Calculated properties

Compound & Symmetry & Case & Theory & Remark & Result \\
\hline
Ba4LiZn3Ge4 & I-42m & - & DFT (PBEsol) & - & volume per atom 25.6 Å^3/atom \\
BaRhCoSb2 & I-4m2 & - & DFT (PBEsol) & - & elastic modulus C13 53.70 GPa; elastic modulus C33 66.77 GPa; elastic modulus C44 34.86 GPa; largest on-site spin moment 1.143 μ_B; Poisson's ratio from the Hill-averaged bulk and shear moduli 0.308; polycrystalline longitudinal sound velocity 3.653 km s⁻¹ \\
α-Li2O & - & - & DFT-LDA & - & lowest ω_opt(Γ) (< 0 if imaginary) 475.8 1/cm \\
ScSb2O4Cl & P4/mmm & - & mBJ & - & CBM effective mass 0.33 m₀ \\
Mo2N & P6_3/mmc & - & HSE06 hybrid DFT & - & DOS within ~0.2 eV of EF 0.514 states/eV per atom \\
CaNi2Ge2 & I4/mmm & - & HSE06 hybrid DFT & - & DOS within ~0.2 eV of EF 0.454 states/eV per atom \\
ordered CuIn0.5Ga0.5Se2 & I-42m & - & r2SCAN+SOC & - & ΔEf -0.56 eV per atom \\
Y6ZnGeN8 & P-42m & - & r2SCAN meta-GGA & - & CBM effective mass 0.29 m₀ \\
1T-NbSe2 & - & - & vdW-DF-cx & - & DOS within ~0.2 eV of EF 0.558 states/eV per atom; average Fermi velocity 5.035 10⁵ m/s \\
BeZnTe2 & P-4m2 & +0.75% [001] uniaxial strain & HSE06+BSE & - & refractive index at λ = 589 nm from the Bethe–Salpeter equation 3.161 \\
ScHfAg4 & P4/mmm & - & HSE06 hybrid DFT & without LO-TO splitting & highest phonon wavenumber at q = 0 (without LO–TO splitting) 211 1/cm \\
ordered SrCd2Al0.5In0.5Si & C2 & - & HSE06 hybrid DFT & - & ΔEf -0.26 eV per atom \\
Mg2CoZn2Ag & C2/m & - & r2SCAN meta-GGA & - & DOS within ~0.2 eV of EF 0.410 states/eV per atom \\
ordered BaSe0.25Te0.75 & Pmmm & biaxial ε∥ = -0.8%, (001) plane & DFT-LDA & - & volume per atom 38.7 Å^3/atom \\
La6AsP3Se2 & C2 & biaxial ε∥ = +0.8%, (100) plane & PET-OMat-S (machine-learned potential) & without LO-TO splitting & highest phonon wavenumber at q = 0 (without LO–TO splitting) 245 1/cm \\
PbZn2CdSe2Te2 & Cm & - & DFT (PBEsol) & - & volume per atom 27.1 Å^3/atom \\